DFT results

compound  system  functional  remark  interlayer relaxation between cation layers 4 and 5 relative to the bulk (numbered from the positive polar surface) [%]  interlayer relaxation between cation layers 5 and 6 relative to the bulk (numbered from the positive polar surface) [%]  interlayer relaxation between cation layers 6 and 7 relative to the bulk (numbered from the positive polar surface) [%]
free-standing (011) slab of polar orthorhombic (Pca21) ZrO$_2$ with 8 cation layers  P ∥ c, 4 H$_2$O(ads) per face and 1 H⁺ transferred (+ face → − face) per 38 Å² cell  r2SCAN+rVV10  not checked against measurements  0.5  -0.2  0.8